First-principles data

| crystal | space group | case | functional | remark | substitution energy [eV] |
|---|---|---|---|---|---|
| InLiSi$_{2}$O$_{6}$ pyroxene | - | $\mathrm{Sb_{Si}}$, substitution level 1/8 | PET-OMat-S (machine-learned potential) | - | 6.1 |
| Ni$_{2}$GeO$_{4}$ | I4$_{1}$/amd, tetragonal | $\mathrm{Pt_{Ni}}$, substitution level 1/8 | DFT (PBEsol) | - | 3.1 |
| Sn$_{3}$Zr$_{5}$P | P6$_{3}$/mcm, hexagonal | $\mathrm{Pb_{Sn}}$, substitution level 1/12 | PET-OMat-S (machine-learned potential) | - | 0.8 |
| zircon-type VBiO$_{4}$ | - | $\mathrm{In_{V}}$, substitution level 1/6 | DFT (PBEsol) | - | 7.6 |
| HfPtAl | P-62c | Pd substituting for Pt (9-fold site), 1 in 12 | DFT (PBEsol) | - | 0.7 |
| TaRhNiZn | I-4m2 | W substituting for Ta, 1 in 8 | PET-OMAD-S (machine-learned potential) | - | 1.2 |
| L12 Ni$_{3}$Pt | - | $\mathrm{As_{Pt}}$, substitution level 1/8 | SevenNet-0 (machine-learned potential) | - | -0.8 |
| AlInAsSb | R3m, rhombohedral | $\mathrm{Te_{Sb}}$ (next to 1 Al and 3 In), substitution level 1/8 | DFT (r2SCAN) | doubtful | 0.1 |
| NiSeO$_{4}$ | Cmcm, orthorhombic | $\mathrm{S_{Se}}$, substitution level 1/6 | hybrid DFT (HSE06) | doubtful: it includes the strain energy of another functional's geometry | -3.5 |
| Al$_{2}$BP$_{2}$As | P3m1, trigonal | $\mathrm{Sn_{Al}}$ (site 4 of 4), substitution level 1/16 | MACE-MPA-0 (machine-learned potential) | - | 1.2 |
| InPt$_{2}$Ba$_{5}$ | Fmmm, orthorhombic | $\mathrm{Cd_{In}}$, substitution level 1/4 | hybrid DFT (HSE06) | - | 0.5 |
| K2PbZrTe4 | P2/m | Ti substituting for Zr, 1 in 4 | DFT (r2SCAN) | - | 1.2 |
| Na2CdSnCl6 | R3 | Se substituting for Cl (site 1 of 2), 1 in 24 | DFT (LDA) | doubtful: it includes the strain energy of another functional's geometry | 3.0 |
| Ga$_{9}$Zn$_{2}$Ca$_{3}$ | C2/m, monoclinic | $\mathrm{Hg_{Ga}}$ (12-fold site), substitution level 1/18 | PET-OMat-S (machine-learned potential) | - | 0.1 |
| SiBiTe$_{3}$ | - | $\mathrm{Pb_{Bi}}$ in a sheet, substitution level 1/6 | DFT (PBEsol) | - | 0.3 |
| TiRuGe | Pnma | As substituting for Ge, 1 in 8 | BEEF-vdW | doubtful: it includes the strain energy of another functional's geometry | -0.4 |
| KBO$_{2}$ | R-3c, rhombohedral | $\mathrm{Si_{B}}$, substitution level 1/12 | MACE-MPA-0 (machine-learned potential) | - | 1.3 |
| Fe2Ge3 | P-4c2 | Bi substituting for Ge (5-fold site), 1 in 24 | DFT (PBEsol) | doubtful | 2.1 |
| Pd$_{4}$Sc$_{2}$LaMg | R-3m, rhombohedral | $\mathrm{Ti_{Sc}}$, substitution level 1/8 | PET-OMAD-S (machine-learned potential) | - | 0.9 |
| Sn$_{3}$Ag$_{7}$Au$_{2}$ | Amm2, orthorhombic | $\mathrm{Li_{Au}}$, substitution level 1/6 | PET-OMat-S (machine-learned potential) | - | -0.7 |
| Ga$_{4}$Ir$_{4}$Sr$_{3}$ | I-42m, tetragonal | $\mathrm{Si_{Ga}}$, substitution level 1/12 | hybrid DFT (HSE06) | - | -0.7 |
| Pd2MnTe4 | I41/amd | As substituting for Te, 1 in 16 | DFT (r2SCAN) | doubtful | 0.4 |
| SnPtLaLi | F-43m, cubic | $\mathrm{Au_{Pt}}$, substitution level 1/8 | r2SCAN+SOC | - | 1.0 |
| YSc$_{2}$CBi | P2/m, monoclinic | $\mathrm{Sb_{Bi}}$, substitution level 1/6 | PET-MAD-S 1.6 (machine-learned potential) | - | -0.7 |